Simulation summary

Cu1 Mg1 O7 P2 [P-1] by HSE → calculated band gap 4.21 eV
Cl6 Mn2 Sr1 [P-31m] by r2SCAN+U+rVV10 → size of the Mn NMR quadrupolar coupling CQ 0.926 MHz, maximum manganese nuclear quadrupole resonance (NQR) frequency 0.278 MHz, EFG tensor eigenvalue Vzz for Cl -6.64 ×10²¹ V/m², EFG asymmetry parameter η at the Cl site 0.06, size of the Cl NMR quadrupolar coupling CQ 13.1 MHz, maximum chlorine nuclear quadrupole resonance (NQR) frequency 6.56 MHz
Y8CP3S3 [R-3m] by r²SCAN → wavelength of the reflectance dip 650 nm, dip reflectivity R_dip 15 %
B7 Cr1 Y3 [Cmcm] by r²SCAN → partial DOS of Y 4d states at EF per eV and Y atom 0.32, partial DOS of Cr 3d states at EF per eV and Cr atom 0.39, partial DOS of B 2p states at EF per eV and B atom 0.079